- YLuS3 (space group Cmcm): hybrid DFT (HSE06) lattice constant a 3.770 Å, lattice constant b 12.43 Å, lattice constant c 9.394 Å, density 5.433 g/cm³, mean distance to the nearest neighbour 2.661 Å, shortest distance between two atoms 2.627 Å